Calculated properties

crystal; space group; case; method; remark; highest-frequency Γ mode without LO–TO splitting [cm-1]
Ti2Cu3; #12; in the unit cell of Ti2Pd3; EAM (force field); without LO-TO splitting; 232
CdGaAsS; R3m; -; PET-MAD-S 1.6 (machine-learned potential); without LO-TO splitting; 301
Ga3Al3P4Sb2; Pmm2; -; r²SCAN; without LO-TO splitting; 440
Zn3Cd2In2S8; #22; -2.4% equibiaxial strain in (001); HSE; without LO-TO splitting; 343